Calculated properties

compound	space group	theory	volume [Å³/atom]
orthorhombic Cr-Co-Ga compound Cr2CoGa	Immm, #71	r²SCAN	12.6